Task: estimate the DFT-r2SCAN result for NaCaPaO4 (Imma, #74).
Answer: energy above the ground-state hull 72 meV/atom, E_coh 6.24 eV/atom, ρ 5.11 g/cm³ and formation energy per atom including spin-orbit coupling -3.272 eV/atom

Task: estimate the r2SCAN+U result for NiBO3 (R-3c, #167).
Answer: nickel 3d density of states at the Fermi energy per eV per nickel atom 0.28, boron 2p density of states at the Fermi energy per eV per boron atom 0.005 and oxygen 2p density of states at the Fermi energy per eV per oxygen atom 0.23

Q: What does DFT-r2SCAN give for Ca2PtIn (Amm2, #38)?
A: The absorptive part of the interband relative permittivity at 0.5 eV is 58, the absorptive part of the interband relative permittivity at 0.75 eV is 40, the absorptive part of the interband relative permittivity at 1 eV is 31, the absorptive part of the interband relative permittivity at 1.25 eV is 20, the absorptive part of the interband relative permittivity at 1.5 eV is 14 and the absorptive part of the interband relative permittivity at 2 eV is 7.1.

Q: What does DFT-r2SCAN give for La2In3Si (Pmm2, #25)?
A: The unscreened Drude plasma frequency ħω_p is 3.04 eV, the smallest principal Drude plasma energy ħω_p is 2.68 eV, the lowest volume plasmon energy Ep is 12.25 eV, the localized surface plasmon resonance quality factor −ε1/ε2 at 633 nm is 0.14, the solar absorptance αs (opaque) is 47 % and the visible light transmittance of a 10 nm film is 31 %.